Simulation summary

formula & space group & case & functional & remark & result \\
\hline
Ag2HfF6 & P-62m, #189 & holes & HSE06 with spin–orbit coupling & The holes are so heavy that they may hop rather than move in bands, which the calculation assumes & max. power factor/τ (T = 300 K) 9.3 ×10¹⁰ W/(m K² s); max. power factor/τ (T = 600 K) 12 ×10¹⁰ W/(m K² s); max. power factor/τ (T = 900 K) 12 ×10¹⁰ W/(m K² s) \\
strontium magnesium tantalate (Sr3MgTa2O9) & P-3m1, #164 & negative charge carriers (e⁻) & r2SCAN with spin–orbit coupling & - & largest ratio of power factor to scattering time at 300 K with a thermopower of at least 100 μV/K in magnitude 4.1 ×10¹⁰ W/(m K² s) \\